First-principles data

InGaTe2 [I4/mcm] by Hartree-Fock+SOC => volume 38 Å³ per atom
cubic perovskite calcium ferrate(IV) [No. 221] by PBEsol => volume 10 Å³ per atom
CdNbNi2 [P4/mmm] by r2SCAN => volume 14 Å³ per atom
PdInF3 [No. 221] by r2SCAN => volume 16 Å³ per atom